Within r²SCAN, thortveitite-type In₂Si₂O₇ (+2% uniaxial strain along [001]) is found to have an energy relative to the unstrained structure of 2.329 meV/atom and a σ (uniaxial, tension positive) of 3.160 GPa.

Within BEEF-vdW, wurtzite MgSe in P63mc (+1.5% biaxial strain in the (11-20) plane) is found to have an energy relative to the unstrained structure of 2.688 meV/atom and a mean in-plane normal stress in the tension-positive convention of 1.075 GPa.

Rb₂PdHg₂Cl₈ in C2/m, #12 (+1.5% shear strain between [010] and [001]) was studied in r2SCAN+SOC, where its energy relative to the unstrained structure equals 0.082 meV/atom and its shear stress equals 0.061 GPa.

Within CHGNet 0.3.0+D3(BJ) (machine-learned potential), Rb₄HClBr₂ in P2/m, #10 (-2% uniaxial strain along [001]) is found to have an energy relative to the unstrained structure of 0.570 meV/atom and a σ (uniaxial, tension positive) of -0.229 GPa.

KNa2Au3SbP in R3m (+1.6% biaxial strain in the (0001) plane) was studied in PET-OMat-S (machine-learned potential), where its energy relative to the unstrained structure equals 1.503 meV/atom and its mean in-plane normal stress in the tension-positive convention equals 0.572 GPa.

Within r²SCAN, PbO₂ in I4/m, #87 (-3% uniaxial strain along [110]) is found to have an energy relative to the unstrained structure of 1.779 meV/atom and a σ (uniaxial, tension positive) of -1.009 GPa.

Within r²SCAN, Hg₂GeTe₄ in I-4, #82 (+3.38% shear strain between [001] and [100]) is found to have an energy relative to the unstrained structure of 2.132 meV/atom and a shear stress of 0.603 GPa.

ordered Al₀.₅In₀.₅P₀.₂₅As₀.₂₅Sb₀.₅ in Fmm2, #42 (-1% uniaxial strain along [100]) was studied in r²SCAN, where its energy relative to the unstrained structure equals 0.769 meV/atom and its σ (uniaxial, tension positive) equals -0.886 GPa.